First-principles data

PdFe3 (Fm-3m) by DFT (PBEsol) → DOS within ~0.2 eV of EF 0.933 states/eV per atom, Fermi-surface average of vF 2.570 10⁵ m/s, spin polarization near EF -70.16 %, max. atomic spin moment ms 2.894 μ_B
(100) Y3Ag2 surface (P4/mbm), 4.2 Å slab by DFT (PBE) → DOS within ~0.2 eV of EF 1.440 states/eV per atom
(0001) hcp gold surface (P6_3/mmc), 17.0 Å slab by DFT-LDA → DOS within ~0.2 eV of EF 0.320 states/eV per atom
CuZr2 (I4/mmm), (001) surface, 22.1 Å film by r2SCAN meta-GGA → DOS within ~0.2 eV of EF 1.085 states/eV per atom
(11-20) WSiC2 surface (P6_3mc), 7.7 Å slab by DFT (PBEsol) → DOS within ~0.2 eV of EF 0.484 states/eV per atom
(001) LiCoAs surface (P4/nmm), 18.2 Å slab by DFT (PBEsol) → DOS within ~0.2 eV of EF 0.755 states/eV per atom
MnCoNi2 (Pmmm) by DFT-LDA (remark: not the ground state) → DOS within ~0.2 eV of EF 1.123 states/eV per atom, spin polarization near EF 4.29 %, max. atomic spin moment ms 2.813 μ_B
ordered W0.5Mo0.5Si2 (C2/m) by DFT (PBEsol) → DOS within ~0.2 eV of EF 0.089 states/eV per atom
(001) Ni3Sn2Sb2 surface (C2/m), 5.1 Å slab by DFT (PBEsol) → DOS within ~0.2 eV of EF 0.570 states/eV per atom
MoReS3Se (Pmn2_1), atomically thin sheet, 2-layer-thick film by PBE+D3(BJ) → DOS within ~0.2 eV of EF 0.462 states/eV per atom
(110) Al2Cu surface (Pmmm), 6.5 Å slab by MS2 → DOS within ~0.2 eV of EF 0.402 states/eV per atom
(001) RuNiGe2 surface (P2_1), 14.2 Å slab by revPBE → DOS within ~0.2 eV of EF 0.526 states/eV per atom